First-principles data

diamond cubic Si, Sb_Si–V_Si center, total magnetization (μB): 1 for q = 0, 0 for q = -1, metastable minimum for q = 0 | DFT-r2SCAN (remark: the spin is unsure; may be a broken-symmetry spin state; it has rearranged away from the named sites; a lower electronic state was found; a real capture probably passes through an excited state; one vibration describes it poorly; such barriers missed their lab check, and real ones can be far lower) | height of the crossing point above the initial-state minimum in the configuration coordinate diagram, electron capture at q = 0 0.08 eV
2H-MoS2 (P63/mmc) with As on 2.08% of the S sites (7.7×10²⁰ cm⁻³), bulk layered crystal, periodic array of neutral dopants, at the undoped r2SCAN+rVV10 lattice, no spin-orbit coupling | TASK on r2SCAN+rVV10 geometries (remark: the same calculation in HSE06 missed its lab check) | c-axis optical mass m*_opt (undoped host, rigid bands, same hole concentration) 1.02 m_0 | rigid-band basal-plane (⊥ c) hole optical mass of the dopant-free host at the same carrier concentration 0.748 m_0
non-crystalline InGaZnO4 formed by cooling at 3 kelvin per picosecond, 24 In atoms, quenched, defect-free, sample ID 3 | DFT-r2SCAN (remark: not checked against measurements; a learned potential made the glass) | average initial-state In 1s binding energy shift of the 9 atoms coordinated by 5 O, relative to the average over all In atoms 0.08 eV | average initial-state In 1s binding energy shift of the 14 atoms coordinated by 6 O, relative to the average over all In atoms -0.07 eV
gaseous SiCpMe2, name: (cyclopentadienyl)dimethylsilicon | binary-encounter-Bethe (BEB) theory on Hartree-Fock orbitals with an ωB97M-V threshold (remark: not checked against measurements) | 8 eV total electron ionisation (EI) cross-section 0.215 Å² | 10 eV total electron ionisation (EI) cross-section 0.883 Å² | 12 eV total electron ionisation (EI) cross-section 1.84 Å² | 15 eV total electron ionisation (EI) cross-section 3.68 Å² | 20 eV total electron ionisation (EI) cross-section 8.07 Å² | 30 eV total electron ionisation (EI) cross-section 14.4 Å²
surface reaction CH3N(CH3)CH2CHN(CH3)CH3* + O* ⟶ CH3N(CH3)CHCHN(CH3)CH3* + OH* on the Co(0001) slab | harmonic transition-state theory on optB88-vdW//rev-vdW-DF2 (remark: the same calculation in rev-vdW-DF2 missed its lab check on barriers) | log₁₀(k1/s⁻¹), forward step, per site with θ = 1 for each adsorbed reactant, T = 200 °C 1.7 | log₁₀(k1/s⁻¹), forward step, per site with θ = 1 for each adsorbed reactant, T = 300 °C 3.8 | log₁₀(k1/s⁻¹), forward step, per site with θ = 1 for each adsorbed reactant, T = 400 °C 5.2 | 300 °C reverse rate constant per site at unit coverages, log10(k/s⁻¹) 4.1
amorphous TiO2 with 4.1 OH/nm², HfCl4 adsorbed on a full inhibitor layer of aniline (bound by aniline + OH* → C6H6N* + H2O; 2.7 per nm²), less one molecule per cell,, 1.46 nm² of surface per supercell | optB88-vdW//r2SCAN+rVV10 (remark: not checked against measurements; one patch of a glass that a learned potential made) | adsorption energy for molecular (undissociated) adsorption, negative if favorable -2.39 eV
GaN (P6_3mc), wurtzite-type, stretched along [10-10] with transverse and shear stresses relaxed to zero | DFT-PBEsol | tensile stress (true) at 15% extension 35.6 GPa | tensile stress (true) at 17.5% extension 38.2 GPa | tensile stress (true) at 18.8% extension 38.4 GPa | tensile stress (true) at 20% extension 38.4 GPa | tensile stress (true) at 21.2% extension 36.9 GPa | tensile stress (true) at 22.5% extension 32.5 GPa
gas-phase ion-pair formation e⁻ + BMe2(SMe) → BMe2⁺ + SMe⁻ + e⁻ | ωB97M-V//ωB97X-D3(BJ) (remark: not checked against measurements) | thermochemical threshold at 0 K 8.66 eV
aqueous [Ta(C4H2O4)(OH)3(H2O)], octahedral, singlet, ligand bound by 2 carboxyl O; ligand, in any protonation state: maleate | ωB97M-V/SMD//B3LYP-D4 with no outer waters | intrinsic atomic orbital (IAO) charge of the Ta atom 2.00 e | intrinsic atomic orbital charge on the maleate ligand -1.17 e | average IAO charge per hydroxide ligand -0.34 e | IAO-derived charge of the aquo ligand 0.19 e | intrinsic atomic orbital (IAO) charge of the most positive hydrogen 0.446 e
c-CH2CH2CH2CH2CH/Rh(211) | r2SCAN+rVV10//rev-vdW-DF2 (remark: the same calculation in rev-vdW-DF2 missed its lab check; the slab's lower magnetic state isn't used) | energy of formation from CH4(g) and H2(g) 3.14 eV
hydroxylated (0001) face of hexagonal wurtzite ZnO with OH in bridging positions at 5.6 groups per nm², HfCl4 adsorbed, 1.08 nm² of surface per supercell | optB88-vdW//r2SCAN+rVV10 (remark: not checked against measurements; includes a rearrangement of the surface; the polar slab has an unscreened field) | adsorption energy for molecular (undissociated) adsorption, negative if favorable -3.55 eV
non-crystalline SiCN hydrogenated to 39 at.% H (cell formula Si36N22C28H54), reaction Si-CH3 + H2O → Si-OH + CH4 of one molecule with one Si-CH3 bond, at one 1.87 Å bond picked as typical, with the attacked Si bonded to 1 H and 3 C, and the leaving C to 3 H and 1 Si at angles of 105°, 113° and 114° to the bond, in the product | r2SCAN+rVV10 (remark: the glass is a bond-switching model) | internuclear distance r between the attacked silicon and the oxygen of the attacking molecule 1.64 Å
Cu2O(100) with 5.6 bridging OH per nm² (a model of copper's native oxide), reaction Mo(C6H6)2 → C12H11Mo* + H* (by C-H scission), 1.43 nm² cell, gas at 10 Pa | transition-state theory on HSE06-D3(BJ)//r2SCAN+rVV10 (remark: r2SCAN+rVV10 missed its lab check on sticking probabilities; a by-product's leaving isn't counted; a lower path may exist; a structure isn't fully relaxed; the product can fall back, so it assumes a further step that takes 1 s) | log10(net TOF / s⁻¹) at 150 °C, without competing reactions -10.6 | log10(net TOF / s⁻¹) at 250 °C, without competing reactions -8.5 | log10(net TOF / s⁻¹) at 350 °C, without competing reactions -7.0 | log10(net TOF / s⁻¹) at 450 °C, without competing reactions -6.0
anatase TiO2 co-doped with 1 Ca substituting for Ti and 2 interstitial H per 8 formula units, lowest-energy config. found, stress σ = 0 | r2SCAN+rVV10 (remark: this method missed its lab check; these methods wrongly put other TiO2 phases below rutile) | total-energy difference (this phase minus rutile) -1.4 meV per formula unit
bare Ru(0001) vs. amorphous Si3N4, NH2 and NH densities 4.3 and 4.3 nm⁻², initial uptake of bis(ethylcyclopentadienyl)ruthenium after the inhibitor benzaldehyde (100 Pa; a full layer wherever it stays), P_prec = 10 Pa | transition-state theory on optB88-vdW//r2SCAN+rVV10 (no better than guessing on published processes) (remark: r2SCAN+rVV10 missed its lab check on sticking probabilities; first steps on ideal surfaces, not a film's selectivity; one patch of a glass that a learned potential made; the slab has a lower form; this approach missed its lab check on selectivity; uptake on Ru(0001) is rough; uptake on Si3N4 is rough) | log10 of the uptake rate ratio of Ru(0001) to Si3N4 at 150 °C 5.3 | log10 of the uptake rate ratio of Ru(0001) to Si3N4 at 250 °C 4.3 | log10 of the uptake rate ratio of Ru(0001) to Si3N4 at 350 °C 3.6
amorphous In-Ga-Zn oxide (In:Ga:Zn = 1:4:1), O atom (bonded to 1 In, 1 Ga and 1 Zn; to 1 In, 2 Ga and 1 Zn without the defect; 2.93 Å from the defect) at interstitial H (charge -1; as H on metal; nearest metals Zn at 1.6 Å, Ga at 1.8 Å, Ga at 2.7 Å, Ga at 3.4 Å and Ga at 3.4 Å) | HSE06 on r2SCAN geometries (remark: such values missed their lab check; a learned potential made the glass; usually not the lowest form at this charge) | ¹⁷O quadrupole coupling constant (C_Q) -3.84 MHz
isolated neutral K–Fe atom pair, lowest-lying state found, unrestricted orbitals | scalar-relativistic Hartree-Fock (remark: unlike r2SCAN's) | net number of unpaired electrons at 2.4 Å 5
w-AlN:B with B at 4.17% of cation sites, (0001) film, equibiaxial strain -2%, one SQS realization, cell contents Al46B2N48 | DFT-r2SCAN (remark: not checked against measurements) | a-axis lattice constant 3.024 Å | lattice parameter c 4.998 Å
aqueous [TiO(H3SiO4)(OH)2]⁻, tetrahedral, singlet, ligand bound by 1 O, protonated at O ×3; ligand, in any protonation state: silicate | B3LYP-D4/C-PCM with 12 explicit outer waters | ⟨r(Ti–O_lig)⟩ 1.899 Å | average Ti–O(oxo) bond length 1.684 Å | average Ti–O(hydroxide) bond length 1.877 Å | number of hydrogen bonds donated to outer-sphere water molecules 5 | number of H-bonds accepted by the solute from the outer waters 8
amorphous Al2O3 with 7.2 OH per nm², C atom (bonded to H, C and N; one of 2 alike) of intact adsorbed 1,3-dimethylimidazol-2-ylidene, coverage 0.90 per nm² | PBEsol ΔSCF on r2SCAN+rVV10 geometries (remark: not checked against measurements; one small patch, and a learned potential made the glass; the surface is metastable, as it has a lower form) | core-level C 1s binding-energy shift (relative to C bonded to H, C and N in gaseous IMe) 0.67 eV
antipolar orthorhombic (Pbca) ZrO2 with Zn on 9.38% of the cation sites and compensating vacancies on 4.69% of the O sites, stress-free, one quasi-random Zr29Zn3O61 cell | DFT (LDA) (remark: not checked against measurements) | shortest pseudocubic lattice parameter 5.000 Å | middle pseudocubic lattice parameter 5.051 Å | longest pseudocubic lattice constant 5.154 Å
amorphous InGaZnO_x (In/Ga/Zn molar ratio 4/1/1), O atom (bonded to 1 In, 1 Ga and 1 Zn at 1.84 to 2.05 Å), quenched, defect-free, sample ID 3 | r2SCAN with semicore states (remark: such values missed their lab check; a learned potential made the glass) | ¹⁷O quadrupole coupling constant (C_Q) 5.71 MHz
amorphous InGaZnO_x (In/Ga/Zn molar ratio 2/2/1), O atom (neighbours Ga at 1.95 Å (which has 6 O), In at 2.12 Å (5 O), Zn at 2.18 Å (5 O), In at 2.27 Å (5 O); 2.4 Å from the defect) at interstitial H (charge -1; as H on metal; nearest metals Zn at 1.8 Å, In at 1.8 Å, Ga at 2.5 Å, Ga at 3.1 Å and In at 3.2 Å) | DFT-r2SCAN (remark: such values missed their lab check; a learned potential made the glass; usually not the lowest form at this charge) | ¹⁷O quadrupole coupling constant (C_Q) -2.84 MHz | asymmetry parameter η of the electric field gradient tensor 0.61
gaseous MoO2EtCl, name: chloro(ethyl)dioxomolybdenum | ωB97M-V without VV10//ωB97X-D3(BJ) | net dipole moment 2.96 D